First-principles data

DFT (r2SCAN) run on orthorhombic Mg7V8O15 [#71] finished: atomic volume = 9.6 Å^3/atom